Simulation summary

Formula & System & Functional & Remark & Result \\
\hline
Zn2SnO4 (P4122) with Hf on 12.5% of the Sn sites (1.5×10²¹ cm⁻³) & periodic array of neutral dopants, at the undoped r2SCAN lattice, no spin-orbit coupling & r2SCAN meta-GGA & not checked against measurements & doped-to-undoped conduction band velocity ratio at the filling level for one electron per dopant, corrected for supercell band folding 0.99; unfolded CB spectral weight at E$_{F}$ assuming 1 e⁻ per dopant 96 %; projection of the conduction band onto Hf atoms at the Fermi energy for one electron per dopant atom 0.8 %; site-projected conduction-band weight (replaced atom, before doping, at the level reached with one electron per dopant) 2.7 % \\
rutile GeO$_{2}$:Si (P42/mnm) with Si_Ge on 6.25% of Ge sites, 2.2×10²¹ cm⁻³ & periodic dopants in charge state q = 0, undoped lattice parameters from r2SCAN, w/o SOC & LAK on r2SCAN geometries & not checked against measurements & doped-to-undoped conduction band velocity ratio at the filling level for one electron per dopant, corrected for supercell band folding 0.99; unfolded CB spectral weight at E$_{F}$ assuming 1 e⁻ per dopant 98 %; projection of the conduction band onto Si atoms at the Fermi energy for one electron per dopant atom 1.0 %; site-projected conduction-band weight (replaced atom, before doping, at the level reached with one electron per dopant) 3.4 % \\
anatase TiO$_{2}$ (I41/amd) with F/(F+O) = 1.56% (9.1×10²⁰ cm⁻³) & periodic dopants in charge state q = 0, undoped lattice parameters from r2SCAN, w/o SOC & r2SCAN meta-GGA & not checked against measurements & band velocity renormalization v/v$_{undoped}$ at the Fermi surface (corrected for Brillouin-zone folding) 0.97; spectral weight retained by the unfolded band at E$_{F}$ 98 %; relative F weight in the band's Fermi-surface states 0.0 %; fraction of the band on the replaced host atom prior to doping, at the Fermi surface 0.1 % \\
rutile GeO$_{2}$:Hf (P42/mnm) with Hf_Ge on 4.17% of Ge sites, 1.5×10²¹ cm⁻³ & periodic dopants in charge state q = 0, undoped lattice parameters from r2SCAN, w/o SOC & r2SCAN meta-GGA & not checked against measurements & doped-to-undoped conduction band velocity ratio at the filling level for one electron per dopant, corrected for supercell band folding 0.95; unfolded CB spectral weight at E$_{F}$ assuming 1 e⁻ per dopant 95 %; projection of the conduction band onto Hf atoms at the Fermi energy for one electron per dopant atom 0.7 %; site-projected conduction-band weight (replaced atom, before doping, at the level reached with one electron per dopant) 2.3 % \\
α-Ga2O3 (R-3c) with F on 1.04% of the O sites (6.5×10²⁰ cm⁻³) & periodic array of neutral dopants, at the undoped r2SCAN lattice, no spin-orbit coupling & r2SCAN meta-GGA & not checked against measurements & band velocity renormalization v/v$_{undoped}$ at the Fermi surface (corrected for Brillouin-zone folding) 1; spectral weight retained by the unfolded band at E$_{F}$ 99 %; relative F weight in the band's Fermi-surface states 0.4 %; fraction of the band on the replaced host atom prior to doping, at the Fermi surface 0.5 % \\
P-doped ZnTe (F-43m, 6.25% of Te sites substituted, 1.1×10²¹ cm⁻³) & non-SOC calculation, ordered array of charge-neutral dopants, undoped r2SCAN+rVV10 cell parameters & LAK on r2SCAN geometries & not checked against measurements & band velocity renormalization v/v$_{undoped}$ at the Fermi surface (corrected for Brillouin-zone folding) 0.97; spectral weight retained by the unfolded band at E$_{F}$ 95 %; relative P weight in the band's Fermi-surface states 6.1 %; fraction of the band on the replaced host atom prior to doping, at the Fermi surface 5.1 % \\
MgZnO$_{2}$ (Pmc21) with 6.25% of the Zn sites occupied by Ge (1.3×10²¹ cm⁻³) & ordered alloy, periodic neutral dopants, undoped r2SCAN lattice, site symmetry m, no SOC & TASK on r2SCAN geometries & not checked against measurements; another form is close in energy, and other methods may prefer it & doped-to-undoped conduction band velocity ratio at the filling level for one electron per dopant, corrected for supercell band folding 0.92; unfolded CB spectral weight at E$_{F}$ assuming 1 e⁻ per dopant 79 %; projection of the conduction band onto Ge atoms at the Fermi energy for one electron per dopant atom 3.6 %; site-projected conduction-band weight (replaced atom, before doping, at the level reached with one electron per dopant) 2.1 % \\
CdTe:As (F-43m, N_As = 9.0×10²⁰ cm⁻³, 6.25% of Te sites) & non-SOC calculation, ordered array of charge-neutral dopants, undoped r2SCAN+rVV10 cell parameters & TASK on r2SCAN geometries & not checked against measurements & band velocity renormalization v/v$_{undoped}$ at the Fermi surface (corrected for Brillouin-zone folding) 1; spectral weight retained by the unfolded band at E$_{F}$ 79 %; relative As weight in the band's Fermi-surface states 12 %; fraction of the band on the replaced host atom prior to doping, at the Fermi surface 5.2 % \\
ZnSe:Br (F-43m, N_Br = 3.4×10²⁰ cm⁻³, 1.56% of Se sites) & periodic dopants in charge state q = 0, undoped lattice parameters from r2SCAN, w/o SOC & LAK on r2SCAN geometries & not checked against measurements & band velocity renormalization v/v$_{undoped}$ at the Fermi surface (corrected for Brillouin-zone folding) 0.99; spectral weight retained by the unfolded band at E$_{F}$ 97 %; relative Br weight in the band's Fermi-surface states 1.3 %; fraction of the band on the replaced host atom prior to doping, at the Fermi surface 0.9 % \\
InAs:Sc (F-43m, N_Sc = 2.8×10²⁰ cm⁻³, 1.56% of In sites) & non-SOC calculation, ordered array of charge-neutral dopants, undoped r2SCAN+rVV10 cell parameters & r2SCAN meta-GGA & not checked against measurements & doped-to-undoped conduction band velocity ratio at the filling level for one electron per dopant, corrected for supercell band folding 0.95; unfolded CB spectral weight at E$_{F}$ assuming 1 e⁻ per dopant 95 %; projection of the conduction band onto Sc atoms at the Fermi energy for one electron per dopant atom 1.6 %; site-projected conduction-band weight (replaced atom, before doping, at the level reached with one electron per dopant) 1.0 % \\
Zn2SnO4 (P4122) with Ge on 6.25% of the Sn sites (7.7×10²⁰ cm⁻³) & periodic array of neutral dopants, at the undoped r2SCAN lattice, no spin-orbit coupling & r2SCAN meta-GGA & not checked against measurements & doped-to-undoped conduction band velocity ratio at the filling level for one electron per dopant, corrected for supercell band folding 1; unfolded CB spectral weight at E$_{F}$ assuming 1 e⁻ per dopant 100 %; projection of the conduction band onto Ge atoms at the Fermi energy for one electron per dopant atom 1.1 %; site-projected conduction-band weight (replaced atom, before doping, at the level reached with one electron per dopant) 1.3 % \\
P-doped GaAs (F-43m, 6.25% of As sites substituted, 1.4×10²¹ cm⁻³) & periodic dopants in charge state q = 0, undoped lattice parameters from r2SCAN, w/o SOC & r2SCAN meta-GGA & not checked against measurements & doped-to-undoped conduction band velocity ratio at the filling level for one electron per dopant, corrected for supercell band folding 0.99; unfolded CB spectral weight at E$_{F}$ assuming 1 e⁻ per dopant 99 %; projection of the conduction band onto P atoms at the Fermi energy for one electron per dopant atom 3.0 %; site-projected conduction-band weight (replaced atom, before doping, at the level reached with one electron per dopant) 2.4 % \\